{"compound": "SiO2 on Si(001) (model 2)", "system": "Si atom (bonded to 1 F at 1.58 Å and 3 O at 1.60 to 1.62 Å; bonded to the added F; 2.5 Å into the amorphous SiO2 from the interface) at an O vacancy with added 2 F (charge 0; 0.4 Å into the amorphous SiO2 from the interface) in a stack", "method": "PBEsol ΔSCF on HSE06 geometries", "remark": "atoms' shifts narrowly missed their lab check; one small model of the interface; the frozen core made Si's shifts 12% too large in test molecules; includes this model's interface dipole", "Si 2p CLS vs. the average BE inside defect-free Si [eV]": 3.89, "Si 2p initial-state shift with respect to the average binding energy in the interior of the silicon without the defect [eV]": 1.56, "screening contribution to the Si 2p binding-energy shift with respect to the average inside the silicon without the defect [eV]": 2.33}
{"compound": "diamond cubic Si", "space_group": "#227", "system": "C_Si-Bi_Si complex, charge -1, atom: Si with 3 Si at 2.31 to 2.34 Å and 1 Bi at 2.65 Å, 2.7 Å from the defect", "method": "PBEsol ΔSCF on r2SCAN geometries", "remark": "such values missed their lab check; one k-point can split like atoms by about 0.3 eV; the frozen core may make Si's shifts 10 to 20% too large", "ΔEB(Si 2p) relative to the perfect crystal [eV]": -0.45}